First-principles data

BeAg2Cl4 (I-42m) was studied in GFN1-xTB (tight binding), where its C33 equals 32.38 GPa, its C44 equals 5.83 GPa, its highest phonon frequency at q = 0 for the cell used in the calculation equals 529.6 cm^-1, its Poisson's ratio ν<sub>H</sub> in the Hill approximation equals 0.422, its polycrystalline longitudinal elastic wave velocity v<sub>l</sub> equals 3.155 km s⁻¹ and its isotropic aggregate V<sub>S</sub> equals 1.158 km s⁻¹. Cr<sub>Sn</sub> in chalcopyrite P<sub>2</sub>SnZn (sublattice concentration 1/8) was studied in r2SCAN, where its net magnetic moment of the simulation cell (spin only) equals 2 μB and its largest single-site spin moment (m<sub>max</sub>) equals 2.359 μB.